DFT results

V(SO4)2 in P1 by r2SCAN+U → effective density of valence states at 300 K 7.7e+20 per cm³, distance to the next valence band of its spin 0.21 eV, distance to the valence top of the other spin 0.78 eV
Cs3RbCu2F9 in P-3m1 by r2SCAN shifted to the HSE06 gap → refractive index at 589 nm (across c) 1.71, refractive index at 589 nm (along c) 1.72
Ag2AuSiSe4 in I-42m by r2SCAN+rVV10 → mean Bader charge (Ag) 0.35 e, mean Bader charge (Au) 0.12 e, mean Bader charge (Si) 2.16 e, mean Bader charge (Se) -0.74 e
Rh5In2As in Pbam by r2SCAN → interband ε2 (0.5 eV) 54, interband ε2 (0.75 eV) 51, interband ε2 (1 eV) 45, interband ε2 (1.25 eV) 41, interband ε2 (1.5 eV) 35, interband ε2 (2 eV) 25
Cu3ZnF7 in R3m by r2SCAN+U → nearest neighbours (Zn–F) 1.86 Å, nearest neighbours (Cu–F) 1.91 Å
KNiScCl6 in P312 by r2SCAN+U+rVV10 → electrons per atom (filled shells, K 3p) 6.0, band centre from the valence band top (filled shells, K 3p) -11.22 eV, electrons per atom (filled shells, Ni 3d) 8.3, band centre from the valence band top (filled shells, Ni 3d) -2.77 eV, electrons per atom (filled shells, Sc 3d) 1.5, electrons per atom (filled shells, Cl 3p) 5.5
SrPt(SO4)2 in C2/m by r2SCAN with spin–orbit coupling → valence spin splitting 0.00 meV, valence spin splitting coefficient α 0.00 eV Å, conduction spin splitting 0.00 meV, conduction spin splitting coefficient α 0.00 eV Å
Ca2NiAl3 in P6_3/mmc by r2SCAN → reflectance (450 nm) 59 %, reflectance (550 nm) 53 %, reflectance (633 nm) 55 %, reflectance (650 nm) 55 %